Task: estimate the ωB97X-D3(BJ) result for the gas-phase oxidative addition MoHCp(CO)2 + CH3CH2I → MoH(C2H5)CpI(CO)2.
Answer: C···I separation in the product after cleavage of this bond 3.22 angstrom, BO_Mayer(C–I) of the broken bond in the product 0.00, interatomic distance R(Mo-C) of the newly created bond in the product 2.26 angstrom, Mo–C Mayer bond order in the product (new bond) 0.96, interatomic distance R(Mo-I) of the newly created bond in the product 2.77 angstrom and Mo–I Mayer bond order in the product (new bond) 0.98